{"formula": "amorphous SiO2 with 4.1 OH per nm²", "case": "methanethiol adsorbed, 1.45 nm² cell", "xc": "transition-state theory on HSE06-D3(BJ)//r2SCAN+rVV10", "remark": "not checked against measurements; one patch of a glass that a learned potential made; the slab has a lower form", "Arrhenius activation energy of molecular desorption at 250 °C [eV]": 0.65, "log10 of the rate coefficient for molecular desorption in s⁻¹ at 150 °C": 7.8, "log10 of the rate coefficient for molecular desorption in s⁻¹ at 250 °C": 9.3, "log10 of the rate coefficient for molecular desorption in s⁻¹ at 350 °C": 10.3, "log10 of the rate coefficient for molecular desorption in s⁻¹ at 450 °C": 11.0}